Simulation summary

| Compound | Symmetry | Functional | Long-wavelength index of refraction | Clamped-ion dielectric permittivity ε(∞) | Refractive index n (λ = 589 nm) | Double refraction at long wavelengths | Birefringence at a wavelength of 589 nm | Optical absorption edge at 1 μm⁻¹ (direct transitions only) [eV] |
|---|---|---|---|---|---|---|---|---|
| Fe11Ga13O32 | P-1 | r²SCAN+U shifted to the HSE06 gap | 2.17 | 4.70 | 2.05 | 0.259 | 0.261 | 1.11 |
| CaSnGe2O6 | C2/c | r²SCAN shifted to the HSE06 gap | 1.96 | 3.85 | 2.05 | 0.070 | 0.073 | 2.75 |